DFT results

## a-InGaZnO4 (low density, 4.75 g/cc), Zn atom (neighbours O at 1.92, 1.97 and 2.00 Å; H at 1.65 Å; nearest metal Zn at 2.78 Å; 1.65 Å from the defect) at an O vacancy holding two H (charge 0; as two H on metals; the missing O was bonded to 1 Ga and 2 Zn; nearest metals Ga at 1.8 Å, Zn at 2.0 Å, Zn at 2.8 Å, In at 2.9 Å and Ga at 3.7 Å)
r²SCAN results
remark: not checked against measurements; a learned potential made the glass; with the core hole its sign may differ
initial-state chemical shift of the Zn 1s binding energy from its mean in the defect-free film: 0.43 eV
initial-state Zn 1s core-level binding energy shift relative to the same atom in the defect-free structure: 0.59 eV

## amorphous Si:H at 10 at.% H concentration (cell composition H12Si108), reaction Si-Si + HF → Si-F + H-Si of one molecule with one Si-Si bond, at one 2.43 Å bond picked for a low product, with the attacked Si bonded to 4 Si, and the leaving Si to 4 Si at angles of 62°, 91° and 119° to the bond
r2SCAN+rVV10 results
remark: this method missed its lab check on reaction energies; a learned potential made the glass; some cells of the glass have a lower form
overall reaction energy from the free gas molecule and guest-free glass to the product (negative if downhill): -2.29 eV

## amorphous In-Ga-Zn oxide (In:Ga:Zn = 5:1:3), O atom (bonded to 1 In and 3 Zn; 3.59 Å from the defect) at interstitial H (charge -1; as a hydroxyl; nearest metals Ga at 2.4 Å, Ga at 2.5 Å, In at 2.6 Å, Zn at 3.0 Å and In at 3.1 Å)
r²SCAN results
remark: such values missed their lab check; a learned potential made the glass; it may ionize in a larger cell; metals trap two of the electrons, and in HSE06 such forms are almost never as stable as charge +1; includes a lasting rearrangement of the glass
¹⁷O quadrupolar coupling constant C_Q: 2.36 MHz
EFG asymmetry parameter η: 0.11

## wurtzite AlN with 8.33% Mg and 4.17% Ta on the cation sublattice, stress-free, one Al42Mg4Ta2N48 SQS, homogeneous ferroelectric reversal along the path through the layered-hexagonal nonpolar reference
HSE06 on r2SCAN+rVV10 geometries results
theoretical bandgap energy (at the transition state): 2.90 eV

## Si(100)-(2×1):F with one F on each dimer atom, etch step (*Si)2(*SiF)GeF → the surface without it + GeF2(g) (GeF2 leaving, with its neighbour's F; Ge in place of the reacting Si atom), 1.18 nm² slab cell
RPBE//r2SCAN+rVV10 results
remark: not checked against measurements; for the first to leave a perfect terrace
surface reaction energy before product desorption: 3.53 eV

## the gas-phase dissociation SnH2(OH)⁻ → SnH(OH) + H⁻
ωB97M-V//ωB97X-D3(BJ) results
remark: not checked against measurements
E_diss at 0 K: 2.81 eV

## H-covered diamond(001)-2×1, neutral P atom on C's site, in-plane supercell area 1.01 nm²
HSE06-D3(BJ)//r2SCAN+rVV10 results
remark: r2SCAN+rVV10 missed its lab check; a carrier lies partly on the slab's underside; includes a rearrangement of the surface; its electronic state is in doubt
surface-layer segregation energy, referenced to the ninth layer, negative if favourable: -3.20 eV
segregation energy from the ninth atomic layer to the top atomic layer, with that site's H gone to the gas as ½ H2 (negative if favourable): -4.87 eV

## amorphous In-Ga-Zn-O (In:Ga:Zn = 1:2:1), O atom (neighbours Ga at 1.91 Å (which has 4 O), Ga at 1.94 Å (4 O), In at 2.27 Å (6 O), In at 2.32 Å (5 O); 3.5 Å from the defect) at an O vacancy (charge +1; the missing O was bonded to 1 In, 1 Ga and 1 Zn; nearest metals Ga at 1.9 Å, Zn at 2.0 Å, In at 2.6 Å, In at 3.1 Å and Ga at 3.4 Å)
LAK on r2SCAN geometries results
remark: a learned potential made the glass; this form is never the stable one in HSE06
s-like net spin within the atom's PAW radius: 0.008 electrons
p-projected spin density integrated over the atomic PAW sphere: 0.054 electrons

## vacancy of In beside a vacancy of Se in free-standing monolayer InSe
dielectric-dependent range-separated hybrid r2SCAN results
remark: such values missed their lab check
(+/0) donor level above the valence band: 1.51 eV
donor ionization energy (+/0): 1.67 eV
vacuum-referenced (+1/0) charge transition level: -5.43 eV
acceptor ionization energy (0/-): 1.69 eV
(0/-) acceptor level below the conduction band: 1.49 eV
vacuum-referenced (0/-1) charge transition level: -5.26 eV

## bixbyite indium oxide, H–O complex (H_i–O_i), charge +1, C1 symmetry, atom: the defect's H, with 1 O as neighbours
r²SCAN results
H...O separation to the closest acceptor toward which the O-H bond is directed: 1.47 Å
oxygen–oxygen distance from the donor to the closest acceptor that its O–H bond points towards: 2.43 Å
O-H···O angle to the nearest acceptor that the O-H bond points toward: 154 °

## OH-terminated amorphous Al2O3 (7.2 OH nm⁻²), MoCl5 adsorbed on a full inhibitor layer of butylsilane (bound by SiH3(nBu) + H* → SiC4H11* + H2; 2.7 per nm²), less one molecule per cell,, in-plane cell area 1.11 nm²
r2SCAN+rVV10 results
remark: not checked against measurements; one patch of a glass that a learned potential made; the slab has a lower form
energy of molecular adsorption, with negative values meaning bound: -1.27 eV

## wurtzite Al0.75Sc0.25N with O on 6.25% of the anion sites and compensating vacancies on 2.08% of the cation sites, (0001) film at +1% biaxial strain, one quasi-random Al35Sc12N45O3 cell
r2SCAN+rVV10 results
remark: this method missed its lab check
ε_∞ perpendicular to c: 4.68
ε_∞,∥: 4.84

## wz-Al0.75Sc0.25N with a cation-site Y concentration of 16.7%, film orientation (0001), -3% biaxial strain, Al28Sc12Y8N48 simulation cell, one quasi-random structure
r2SCAN+rVV10 results
remark: not checked against measurements
ε_11^S (static, ⊥ c): 10.19
static k value along c at fixed strain: 12.67

## amorphous In-Ga-Zn-O (In:Ga:Zn = 3:1:2), O atom (bonded to 2 In and 2 Zn; 2.58 Å from the defect) at an O vacancy holding one H (charge +1; as H on metal; the missing O was bonded to 3 In and 1 Ga; nearest metals In at 2.0 Å, In at 2.2 Å, In at 2.3 Å, Ga at 2.8 Å and Zn at 3.2 Å)
LAK on r2SCAN geometries results
remark: such values missed their lab check; a learned potential made the glass
¹⁷O quadrupolar coupling constant C_Q: -1.63 MHz

## saddle point for the gas-phase CuCl + SiH4 → Cu(SiH3) + HCl silylation reaction, singlet pathway
ωB97X-D3(BJ) results
length of the breaking Cu–Cl bond: 2.27 Å
Mayer bond order of the breaking Cu–Cl bond: 0.61
length of the breaking H–Si bond: 2.14 Å
Mayer bond order of the breaking H–Si bond: 0.22
d(Cu–Si) of the forming bond: 2.32 Å
BO_Mayer(Cu–Si) of the forming bond: 0.79

## clean (0001) surface of ruthenium, C atom (in C6H14N; bonded to H, N and 2 C; one of 2 alike) of the adsorbed product of the step SiH3(NiPr2) → SiH3* + NiPr2*, θ = 0.99 nm⁻²
r2SCAN ΔSCF on r2SCAN+rVV10 geometries results
remark: its lab check passed, but had no case like this; the product may have lower forms
C 1s core-level binding energy relative to E_F (calibrated against one experimental peak): 285.24 eV